With B3LYP-D4/C-PCM with 12 explicit outer waters, we obtain for [FeF₆]3- (solvent: water) (octahedrally coordinated, sextet spin state) a mean bond length from Fe to F of 1.970 Å, a number of hydrogen bonds donated to the outer waters of 0.00 and a number of hydrogen bonds accepted from the outer waters of 10.